Computed values

Formula & Symmetry & Theory & Magnetic moment [Bohr magnetons per atom] \\
\hline
HfCoYN3 & C2/m, #12 & r2SCANh & 0.00 \\
Sr2Ge2Si & P41212, #92 & r2SCAN & 0.00 \\
SnInSiSb & P4/nmm, #129 & r2SCAN+rVV10 & 0.00 \\
Bi2O4Se2 & P21, #4 & r2SCAN+rVV10 & 0.00 \\